Relaxed structures from a DFT study of interstitial O near the interface of amorphous HfO2 on amorphous InGa3Zn2O8

They can include metastable forms and reference structures, such as a clean host or a free molecule. Learned potentials proposed many of the starting structures, and made any amorphous part.

A periodic cell (Ga30Hf40In10O161Zn20, charge -1, net moment 1 μB), relaxed in r2SCAN:
261
Lattice="11 0 0 0 11 0 0 0 25.96" pbc="T T T"
O 7.91 1.101 -0.002
O 6.276 8.324 0.03
Ga 0.896 4.824 0.146
O 2.303 1.181 0.27
Ga 1.807 9.316 0.602
O 4.513 5.723 0.739
O 4.678 10.91 0.655
O 0.464 8.081 0.83
In 9.595 2.256 0.89
O 10.297 5.817 0.91
O 3.451 8.441 0.908
Zn 4.818 1.879 1.004
O 7.638 9.85 1.441
O 1.837 5.476 1.661
O 7.214 5.783 1.695
Zn 7.199 0.752 1.834
Zn 7.102 7.874 1.779
In 9.759 9.777 1.784
O 0.986 10.419 1.888
Ga 1.687 1.204 2.148
Zn 5.692 4.556 2.082
Ga 4.573 9.742 2.091
O 6.28 2.638 2.158
O 0.672 2.794 2.219
Ga 0.498 6.745 2.243
O 9.29 0.817 2.447
O 3.38 2.062 2.372
In 3.473 6.749 2.441
O 9.074 7.696 2.353
O 9.072 3.649 2.523
Ga 8.945 5.553 2.485
Zn 2.67 3.843 2.648
O 5.228 8.044 2.889
O 5.802 0.007 3.125
O 1.709 7.852 3.108
O 4.251 4.908 3.391
O 3.305 10.203 3.356
O 10.641 5.686 3.51
Zn 7.64 2.893 3.573
Ga 0.126 3.894 3.683
Ga 1.487 9.644 3.722
Zn 4.18 0.961 3.83
O 10.341 9.596 3.952
O 1.231 0.693 4.092
O 8.225 5.969 4.279
In 10.128 0.749 4.446
O 1.868 4.146 4.483
In 9.103 7.882 4.479
Ga 6.834 10.553 4.551
Ga 5.467 7.813 4.724
O 7.14 8.781 4.737
O 3.427 6.836 4.899
O 8.095 0.87 4.988
O 10.269 2.888 4.978
O 6.689 3.48 5.105
Ga 3.391 4.981 5.143
O 3.737 1.889 5.384
Ga 7.247 5.139 5.541
O 1.642 9.277 5.584
O 5.902 6.362 5.719
O 5.927 0.17 6.031
In 1.921 1.185 6.041
Ga 2.765 7.981 6.144
Zn 5.107 2.911 6.181
O 4.591 8.643 6.338
O 9.77 7.864 6.447
O 10.838 0.288 6.56
Ga 10.479 3.374 6.736
Zn 0.04 9.291 6.687
Ga 7.497 1.092 6.781
O 4.049 4.497 6.829
Ga 4.763 10.329 7.138
O 1.076 2.631 7.298
O 10.553 5.111 7.278
O 7.95 5.169 7.275
Zn 5.689 7.179 7.413
O 3.046 10.939 7.411
O 9.122 2.297 7.547
O 6.339 2.301 7.583
Ga 9.138 6.587 7.613
O 2.037 7.416 7.736
O 8.329 10.737 7.827
Ga 9.954 0.61 8.207
O 7.424 7.624 8.232
Zn 0.935 5.85 8.281
In 7.727 3.579 8.671
O 0.405 9.789 8.67
O 5.778 10.355 8.658
Ga 4.212 4.641 8.768
O 4.558 6.626 8.881
Ga 7.466 9.39 8.878
Ga 2.209 10.294 8.923
Zn 1.772 2.642 9.012
Zn 5.474 1.524 9.181
O 3.776 2.848 9.15
O 10.216 6.871 9.203
Ga 2.861 7.359 9.468
O 6.027 4.595 9.575
O 2.377 5.442 9.605
O 3.47 9.141 9.616
O 1.957 0.758 9.96
O 9.925 0.986 10.039
Ga 10.735 8.669 10.026
O 7.199 2.018 10.078
In 6.332 6.613 10.201
O 8.966 9.29 10.152
O 8.882 4.139 10.44
O 6.45 8.8 10.506
O 1.34 7.814 10.616
Ga 9.568 5.853 10.674
Ga 4.897 9.878 10.674
O 4.847 0.706 10.788
O 1.137 3.124 10.751
Ga 8.326 0.908 11.022
Zn 0.508 0.442 11.148
In 3.308 1.986 11.213
O 8.157 6.825 11.195
Ga 1.845 4.78 11.424
Zn 7.203 3.447 11.527
O 3.546 4.016 11.695
O 10.991 5.321 11.684
Ga 7.974 8.77 11.713
O 5.066 6.693 11.864
O 0.109 9.608 11.875
In 10.26 3.145 12.023
O 7.726 10.652 12.223
O 4.56 9.396 12.404
O 8.328 2.094 12.502
Ga 4.72 5.074 12.535
Ga 1.143 8.04 12.509
O 10.947 1.287 12.804
O 2.123 6.322 12.838
O 2.767 0.922 12.915
O 6.239 4.142 12.945
Zn 5.695 8.056 13.211
O 1.274 3.711 13.313
O 10.59 7.406 13.402
O 7.604 8.207 13.403
Zn 10.366 10.418 13.474
Zn 3.473 10.229 13.638
O 9.698 4.216 13.799
Hf 0.254 5.524 13.872
Hf 7.402 0.8 14.094
Hf 1.521 1.923 14.109
O 2.109 8.627 14.07
O 4.319 5.252 14.386
Zn 8.902 7.399 14.576
O 5.705 2.033 14.688
Hf 3.177 6.925 14.734
O 8.932 10.69 14.746
Hf 5.789 4.032 15.025
O 4.907 7.956 14.982
O 0.56 10.882 15.059
O 8.422 2.143 15.339
O 6.124 10.623 15.271
O 1.659 5.659 15.377
O 2.97 2.42 15.492
O 3.316 10.576 15.529
O 7.373 5.077 15.552
O 10.078 5.964 15.609
O 0.285 2.317 15.703
Hf 9.174 4.071 15.818
Hf 9.925 0.886 16.117
Hf 4.595 1.011 16.117
Hf 1.56 9.487 16.145
O 7.925 7.877 16.194
Hf 6.149 8.88 16.458
O 2.662 7.678 16.617
O 10.974 8.148 16.695
O 5.418 3.967 16.995
Hf 1.81 3.051 17.14
O 10.964 4.175 17.09
Hf 0.688 6.254 17.093
O 10.113 10.417 17.501
O 5.941 1.225 17.604
O 5.45 7.215 17.558
O 8.442 4.318 17.698
Hf 6.853 5.676 17.786
Hf 9.123 8.525 17.762
O 3.496 1.929 17.876
O 9.486 1.872 17.884
O 4.928 9.745 17.94
O 7.485 9.73 17.912
O 2.165 10.103 17.873
O 2.184 4.888 18.025
O 1.029 1.803 18.479
Hf 3.638 8.142 18.466
O 8.218 6.886 18.704
Hf 5.274 2.885 18.785
Hf 10.046 3.688 18.912
O 10.733 5.835 18.91
O 1.62 7.59 19.033
Hf 6.388 10.968 19.248
Hf 10.022 0.443 19.263
Hf 2.674 0.533 19.29
O 6.069 4.821 19.388
O 10.096 8.502 19.574
O 3.815 6.529 19.703
O 6.913 2.139 19.773
Hf 1.753 5.686 19.939
O 4.627 0.964 19.968
O 3.238 9.483 20.107
O 0.75 10.838 20.142
O 8.828 4.562 20.244
O 8.327 10.848 20.153
O 0.714 3.948 20.293
O 4.184 3.506 20.402
O 9.854 2.12 20.453
Hf 9.435 6.53 20.467
Hf 0.899 8.849 20.59
O 2.369 1.687 21.004
O 6.116 9.771 20.958
Hf 4.72 5.37 21.187
Hf 7.584 3.3 21.273
O 0.365 6.843 21.306
O 8.048 7.714 21.354
Hf 0.563 2.302 21.508
O 2.62 5.642 21.762
Hf 4.342 9.091 21.892
Hf 8.118 9.674 21.874
Hf 4.168 2.041 21.972
O 6.622 4.946 21.956
O 10.204 9.57 21.997
O 5.271 7.21 22.089
O 2.261 8.483 22.169
O 6.189 2.18 22.45
O 9.127 5.683 22.467
O 4.16 10.985 22.507
O 8.635 2.844 22.939
O 4.243 4.035 22.865
O 0.592 0.852 23.027
Hf 7.239 6.683 22.967
O 0.389 3.437 23.121
Hf 1.601 6.82 23.096
O 7.257 8.693 23.557
O 8.573 10.876 23.555
O 3.142 1.783 23.825
Hf 9.65 4.366 23.906
Hf 10.574 10.338 23.917
O 0.301 8.302 24.026
O 4.252 9.002 24.066
Hf 7.085 2.102 24.334
O 3.082 6.363 24.41
O 6.01 0.291 24.465
O 0.298 5.793 24.481
O 5.802 5.924 24.482
Hf 3.927 0 24.573
Hf 1.173 2.042 24.662
O 8.488 6.396 24.734
Hf 4.112 4.443 24.762
O 1.946 10.284 25.01
O 8.132 3.728 25.216
Hf 7.382 9.966 25.236
Hf 4.621 7.455 25.314
O 5.41 2.952 25.354
O 2.317 3.798 25.42
Hf 10.147 7.353 25.371
O 10.698 0.846 25.457
O 9.414 9.306 25.539
O 10.758 3.428 25.575
Zn 7.183 5.321 25.794

A periodic cell (Ga30Hf40In10O161Zn20, charge +2), relaxed in r2SCAN:
261
Lattice="11 0 0 0 11 0 0 0 25.96" pbc="T T T"
O 6.277 8.341 0.029
O 10.673 10.914 0.002
Ga 0.925 4.789 0.183
O 0.331 1.175 0.356
Ga 1.784 9.426 0.536
O 4.533 5.719 0.734
O 4.462 10.975 0.669
O 10.349 5.831 0.928
O 0.354 8.25 0.909
O 3.419 8.457 0.873
Zn 4.836 1.885 1.005
In 9.548 2.506 1.037
O 7.732 9.888 1.322
O 1.861 5.525 1.648
O 7.207 5.846 1.688
Zn 7.274 0.767 1.765
Zn 7.11 7.934 1.764
In 9.843 9.835 1.777
O 1.271 10.451 2.019
Zn 5.724 4.581 2.091
Ga 4.516 9.762 2.09
O 3.197 2.018 2.185
O 6.255 2.645 2.176
Ga 0.531 6.796 2.247
Ga 1.447 1.302 2.287
O 0.614 2.993 2.307
In 3.497 6.767 2.438
O 8.993 7.735 2.367
O 9.282 0.907 2.491
O 8.944 3.766 2.608
Ga 8.904 5.656 2.577
Zn 2.676 3.852 2.675
O 5.255 8.07 2.842
O 5.84 0.065 3.008
O 1.757 7.865 3.112
O 4.259 4.909 3.384
O 10.631 5.803 3.538
O 3.466 10.138 3.574
Zn 4.127 1.013 3.73
Zn 7.6 2.843 3.66
Ga 1.608 9.651 3.749
Ga 0.158 4.047 3.823
O 10.314 9.653 3.918
O 1.193 0.777 4.143
O 8.212 6.057 4.338
In 10.086 0.78 4.508
O 1.903 4.242 4.52
In 9.057 7.989 4.507
Ga 6.763 10.646 4.525
Ga 5.431 7.88 4.711
O 7.089 8.879 4.731
O 3.465 6.902 4.882
O 8.03 0.979 4.97
O 10.262 2.959 5.012
O 6.653 3.538 5.147
Ga 3.452 5.05 5.16
O 3.708 1.995 5.269
Ga 7.221 5.197 5.57
O 1.621 9.299 5.593
O 5.876 6.421 5.708
O 5.869 0.261 6.011
In 1.924 1.296 6.051
Ga 2.767 8.018 6.147
Zn 5.074 2.93 6.178
O 4.578 8.693 6.365
O 9.738 7.936 6.467
O 10.813 0.338 6.571
Zn 0.034 9.333 6.705
Ga 7.456 1.153 6.785
Ga 10.437 3.421 6.778
O 4.052 4.529 6.848
Ga 4.736 10.385 7.129
O 1.049 2.691 7.329
O 7.925 5.218 7.3
O 10.528 5.167 7.275
O 3.03 0.031 7.402
Zn 5.665 7.226 7.407
O 6.289 2.346 7.611
O 9.075 2.34 7.559
Ga 9.127 6.634 7.617
O 2.032 7.438 7.724
O 8.293 10.788 7.802
Ga 9.92 0.651 8.206
O 7.401 7.667 8.227
Zn 0.932 5.878 8.264
In 7.698 3.633 8.688
O 0.402 9.824 8.67
O 5.752 10.44 8.661
Ga 4.2 4.673 8.784
O 4.552 6.663 8.887
Ga 7.457 9.433 8.852
Ga 2.197 10.346 8.906
Zn 1.763 2.658 9.032
Zn 5.453 1.578 9.203
O 3.782 2.856 9.162
O 10.204 6.902 9.215
Ga 2.856 7.395 9.45
O 6.006 4.628 9.607
O 2.378 5.457 9.584
O 3.463 9.187 9.584
O 1.953 0.783 9.982
O 9.914 1.031 10.036
Ga 10.729 8.686 10.009
O 7.167 2.048 10.091
O 8.958 9.34 10.115
In 6.333 6.654 10.18
O 8.865 4.162 10.452
O 6.441 8.839 10.48
O 1.349 7.832 10.603
Ga 4.895 9.915 10.616
Ga 9.563 5.874 10.683
O 4.846 0.747 10.805
O 1.174 3.147 10.782
Ga 8.316 0.93 11.011
Zn 0.485 0.434 11.14
In 3.284 2.027 11.24
O 8.155 6.867 11.194
Ga 1.858 4.836 11.405
Zn 7.224 3.486 11.558
O 3.557 4.062 11.683
O 10.985 5.317 11.684
Ga 7.98 8.813 11.671
O 0.073 9.6 11.85
O 5.072 6.741 11.865
In 10.284 3.143 12.024
O 7.715 10.674 12.21
O 4.589 9.466 12.383
O 8.339 2.107 12.494
Ga 4.74 5.107 12.527
Ga 1.132 8.047 12.491
O 10.972 1.286 12.813
O 2.107 6.325 12.82
O 2.814 0.933 12.94
O 6.245 4.17 12.97
Zn 5.697 8.094 13.169
O 1.273 3.705 13.355
O 10.585 7.408 13.401
O 7.599 8.248 13.372
Zn 10.353 10.409 13.461
Zn 3.457 10.225 13.638
O 9.697 4.202 13.802
Hf 0.251 5.514 13.871
O 2.126 8.637 14.029
Hf 7.403 0.812 14.086
Hf 1.547 1.921 14.123
O 4.297 5.266 14.37
Zn 8.944 7.468 14.55
O 5.719 2.034 14.686
Hf 3.172 6.936 14.709
O 8.907 10.671 14.734
O 4.917 7.973 14.934
Hf 5.729 4.025 15.036
O 0.52 10.798 15.038
O 8.458 2.138 15.329
O 6.109 10.622 15.255
O 1.657 5.683 15.366
O 3.023 2.449 15.498
O 3.291 10.582 15.53
O 7.318 5.073 15.591
O 10.064 5.961 15.606
O 0.396 2.178 15.784
Hf 9.12 4.094 15.799
Hf 9.923 0.846 16.109
Hf 4.59 1.003 16.103
O 7.945 7.9 16.143
Hf 1.551 9.473 16.157
Hf 6.155 8.875 16.417
O 2.692 7.693 16.595
O 10.981 8.118 16.696
O 5.391 3.934 17.014
O 10.948 4.13 17.041
Hf 0.676 6.217 17.076
Hf 1.821 2.995 17.16
O 5.459 7.188 17.522
O 10.11 10.39 17.508
O 5.934 1.201 17.603
O 8.429 4.276 17.71
Hf 9.127 8.502 17.739
Hf 6.838 5.637 17.787
O 9.496 1.838 17.883
O 3.475 1.866 17.891
O 4.931 9.712 17.919
O 7.482 9.707 17.89
O 2.111 10.12 17.894
O 2.171 4.83 18.02
Hf 3.668 8.089 18.433
O 1.011 1.823 18.599
O 8.227 6.855 18.667
Hf 5.269 2.842 18.788
Hf 10.054 3.646 18.884
O 10.749 5.765 18.9
O 1.643 7.52 18.993
Hf 6.392 10.931 19.216
Hf 10.037 0.427 19.258
Hf 2.658 0.502 19.325
O 6.042 4.785 19.394
O 10.124 8.437 19.545
O 3.834 6.474 19.675
O 6.91 2.091 19.784
Hf 1.771 5.622 19.923
O 4.622 0.928 19.983
O 3.239 9.435 20.082
O 8.344 10.791 20.131
O 8.808 4.535 20.214
O 0.731 10.805 20.208
O 4.161 3.438 20.404
O 0.687 3.916 20.356
Hf 9.469 6.496 20.427
O 9.794 2.101 20.481
Hf 0.944 8.779 20.529
O 6.125 9.707 20.908
O 2.355 1.602 21.125
Hf 4.754 5.307 21.152
Hf 7.658 3.207 21.278
O 0.41 6.796 21.283
O 8.051 7.642 21.321
Hf 0.543 2.263 21.509
O 2.671 5.582 21.737
Hf 8.084 9.599 21.811
Hf 4.362 9.025 21.855
Hf 4.218 2 21.962
O 6.656 4.862 21.953
O 5.291 7.14 22.032
O 10.222 9.395 21.985
O 2.296 8.426 22.132
O 9.175 5.612 22.402
O 6.236 2.13 22.476
O 4.217 10.943 22.485
O 4.269 3.971 22.873
Hf 7.231 6.613 22.916
O 8.689 2.816 22.994
O 0.526 3.396 23.149
Hf 1.658 6.76 23.069
O 0.404 0.874 23.214
O 7.156 8.641 23.478
O 8.586 10.787 23.475
Hf 10.567 10.128 23.812
Hf 9.673 4.36 23.925
O 3.205 1.745 23.951
O 4.274 8.917 24.022
O 0.49 8.252 24.105
Hf 7.115 2.13 24.382
O 3.125 6.3 24.4
O 0.355 5.734 24.466
O 5.832 5.913 24.48
Hf 4.001 10.885 24.528
O 6.074 0.305 24.579
Hf 1.295 2.088 24.6
O 8.573 6.321 24.648
Hf 4.154 4.424 24.763
Hf 7.434 9.886 25.123
O 2.067 10.509 25.057
O 8.166 3.764 25.263
Hf 4.615 7.42 25.341
O 9.328 9.08 25.267
O 5.467 2.977 25.384
Hf 10.226 7.283 25.37
O 10.769 3.413 25.543
O 2.366 3.722 25.501
Zn 7.22 5.37 25.799
O 8.081 1.185 25.951

A periodic cell (Ga30Hf40In10O161Zn20, charge -2), relaxed in r2SCAN:
261
Lattice="11 0 0 0 11 0 0 0 25.96" pbc="T T T"
O 6.314 8.311 0.006
O 2.45 1.346 0.239
Ga 0.869 4.838 0.156
Ga 1.804 9.325 0.521
O 4.502 5.722 0.727
O 4.629 10.883 0.669
O 0.496 8.056 0.807
In 9.599 2.239 0.896
O 10.273 5.814 0.924
O 3.447 8.436 0.909
Zn 4.571 1.893 0.951
O 7.605 9.895 1.411
Zn 7.075 0.783 1.749
O 1.823 5.465 1.677
O 7.196 5.782 1.699
Zn 7.097 7.894 1.769
In 9.738 9.812 1.766
O 1.058 10.435 1.854
Ga 1.734 1.238 2.008
Zn 5.654 4.542 2.028
O 6.208 2.625 2.107
Ga 4.556 9.735 2.113
O 0.678 2.806 2.227
Ga 0.494 6.755 2.243
O 9.057 7.718 2.323
O 9.29 0.819 2.443
In 3.458 6.755 2.425
O 3.373 2.057 2.518
O 9.044 3.639 2.517
Ga 8.932 5.541 2.47
Zn 2.66 3.84 2.692
O 5.236 8.029 2.874
O 5.794 0.005 3.135
O 1.696 7.847 3.128
O 4.246 4.925 3.392
Zn 7.563 2.908 3.506
O 10.628 5.689 3.506
O 3.345 10.13 3.45
Ga 0.136 3.905 3.691
Ga 1.495 9.662 3.705
Zn 4.168 0.916 3.892
O 10.339 9.594 3.919
O 1.23 0.668 4.099
O 8.223 5.971 4.268
In 10.139 0.761 4.415
O 1.863 4.178 4.524
In 9.104 7.884 4.452
Ga 6.853 10.548 4.532
Ga 5.455 7.81 4.713
O 7.139 8.772 4.726
O 3.444 6.861 4.904
O 8.117 0.847 4.998
O 10.282 2.893 4.979
O 6.68 3.475 5.09
Ga 3.403 5.009 5.146
O 3.748 1.826 5.473
Ga 7.245 5.135 5.523
O 1.619 9.275 5.587
O 5.906 6.362 5.716
O 5.954 0.147 6.033
In 1.901 1.141 6.044
Ga 2.765 8.006 6.142
Zn 5.105 2.914 6.179
O 9.758 7.859 6.435
O 4.598 8.644 6.35
O 10.82 0.278 6.57
Ga 10.491 3.367 6.734
Zn 0.021 9.29 6.682
Ga 7.504 1.082 6.772
O 4.059 4.507 6.832
Ga 4.765 10.338 7.131
O 1.073 2.607 7.305
O 10.557 5.104 7.283
O 7.95 5.164 7.262
Zn 5.687 7.184 7.406
O 3.038 10.903 7.423
O 9.127 2.3 7.549
O 6.347 2.296 7.578
Ga 9.139 6.579 7.6
O 2.052 7.413 7.738
O 8.323 10.741 7.85
Ga 9.951 0.615 8.21
O 7.421 7.619 8.24
Zn 0.943 5.854 8.27
In 7.731 3.575 8.661
O 0.409 9.775 8.677
O 5.767 10.351 8.667
Ga 4.221 4.638 8.765
O 4.566 6.621 8.884
Ga 7.464 9.388 8.883
Ga 2.21 10.274 8.936
Zn 1.783 2.631 9.009
Zn 5.481 1.517 9.176
O 3.785 2.846 9.153
O 10.214 6.867 9.195
Ga 2.867 7.35 9.473
O 6.037 4.591 9.577
O 2.381 5.438 9.605
O 3.467 9.129 9.652
O 1.966 0.749 9.965
O 9.93 0.984 10.045
Ga 10.735 8.658 10.026
O 7.205 2.012 10.074
In 6.339 6.613 10.197
O 8.971 9.282 10.159
O 8.887 4.134 10.434
O 6.457 8.801 10.512
O 1.334 7.801 10.619
O 1.145 3.118 10.748
Ga 9.573 5.847 10.667
Ga 4.904 9.881 10.678
O 4.856 0.71 10.795
Ga 8.33 0.905 11.025
Zn 0.513 0.437 11.148
In 3.312 1.984 11.215
O 8.162 6.818 11.197
Ga 1.847 4.775 11.423
Zn 7.201 3.443 11.516
O 3.551 4.016 11.697
O 10.994 5.316 11.68
Ga 7.982 8.764 11.718
O 5.073 6.695 11.864
O 0.116 9.606 11.882
In 10.26 3.144 12.023
O 7.736 10.647 12.227
O 4.583 9.409 12.415
O 8.326 2.094 12.502
Ga 4.724 5.076 12.536
Ga 1.145 8.037 12.511
O 10.944 1.285 12.8
O 2.129 6.319 12.838
O 2.762 0.919 12.913
O 6.243 4.14 12.936
Zn 5.703 8.055 13.217
O 1.277 3.708 13.308
O 10.594 7.401 13.403
O 7.614 8.198 13.406
Zn 10.372 10.418 13.479
Zn 3.48 10.232 13.641
O 9.699 4.218 13.795
Hf 0.259 5.521 13.873
Hf 7.403 0.795 14.099
Hf 1.514 1.918 14.111
O 2.117 8.627 14.068
O 4.332 5.253 14.387
Zn 8.903 7.381 14.587
O 5.704 2.03 14.684
Hf 3.183 6.924 14.736
O 8.94 10.689 14.749
Hf 5.808 4.031 15.022
O 4.913 7.956 14.983
O 0.574 10.898 15.064
O 8.415 2.138 15.342
O 6.132 10.621 15.275
O 1.664 5.658 15.376
O 2.956 2.411 15.493
O 7.39 5.073 15.542
O 3.327 10.575 15.53
O 10.087 5.958 15.61
O 0.252 2.343 15.68
Hf 9.197 4.057 15.824
Hf 9.927 0.888 16.123
Hf 4.602 1.014 16.124
Hf 1.567 9.487 16.149
O 7.928 7.873 16.201
Hf 6.151 8.879 16.472
O 2.666 7.679 16.613
O 10.98 8.15 16.689
O 5.425 3.956 16.984
Hf 1.813 3.055 17.14
O 10.976 4.176 17.099
Hf 0.701 6.258 17.102
O 10.121 10.418 17.502
O 5.948 1.221 17.607
O 5.453 7.212 17.556
O 8.451 4.319 17.691
Hf 6.864 5.678 17.782
Hf 9.131 8.526 17.77
O 3.505 1.935 17.875
O 9.487 1.875 17.886
O 4.935 9.742 17.946
O 7.491 9.728 17.919
O 2.182 10.097 17.869
O 2.195 4.891 18.019
O 1.031 1.781 18.444
Hf 3.635 8.143 18.476
O 8.219 6.885 18.706
Hf 5.284 2.886 18.788
Hf 10.053 3.686 18.922
O 10.73 5.835 18.905
O 1.619 7.586 19.023
Hf 10.044 0.448 19.267
Hf 2.682 0.531 19.293
Hf 6.401 10.971 19.267
O 6.072 4.823 19.373
O 10.099 8.498 19.572
O 3.811 6.522 19.696
O 6.92 2.136 19.781
Hf 1.756 5.686 19.943
O 4.633 0.961 19.97
O 3.245 9.481 20.111
O 0.774 10.831 20.121
O 8.826 4.554 20.241
O 8.347 10.851 20.152
O 0.724 3.942 20.272
O 4.189 3.508 20.392
O 9.875 2.118 20.461
Hf 9.438 6.522 20.471
Hf 0.899 8.852 20.608
O 2.363 1.699 20.988
O 6.133 9.792 20.976
Hf 4.719 5.371 21.188
Hf 7.587 3.295 21.294
O 0.366 6.831 21.294
O 8.071 7.722 21.352
Hf 0.567 2.317 21.547
O 2.616 5.643 21.763
O 6.624 4.948 21.948
Hf 4.355 9.105 21.911
Hf 8.17 9.68 21.88
Hf 4.163 2.041 21.974
O 10.264 9.592 21.972
O 5.283 7.215 22.061
O 2.26 8.474 22.175
O 6.18 2.183 22.452
O 9.12 5.676 22.463
O 4.131 10.994 22.523
O 4.25 4.049 22.851
O 8.621 2.84 22.957
Hf 7.238 6.692 22.959
O 0.596 0.883 23.052
O 0.377 3.478 23.12
Hf 1.579 6.816 23.106
O 7.268 8.7 23.538
O 8.629 10.833 23.561
O 3.121 1.807 23.786
Hf 9.638 4.369 23.918
Hf 10.661 10.324 23.942
O 0.205 8.244 23.967
O 4.314 9.016 24.058
Hf 7.015 2.145 24.37
O 3.084 6.419 24.395
O 5.987 0.314 24.502
O 0.276 5.797 24.502
O 5.79 5.949 24.464
Hf 3.816 0.002 24.603
Hf 1.221 2.061 24.724
Hf 4.093 4.494 24.744
O 8.473 6.404 24.726
O 1.916 10.116 24.851
O 8.094 3.761 25.214
Hf 7.388 9.99 25.201
O 2.288 3.898 25.348
Hf 4.628 7.493 25.315
O 5.353 2.981 25.361
Hf 10.12 7.36 25.387
O 10.771 0.82 25.517
O 10.743 3.424 25.587
O 9.439 9.325 25.57
Zn 7.16 5.357 25.793
O 7.933 1.129 25.925
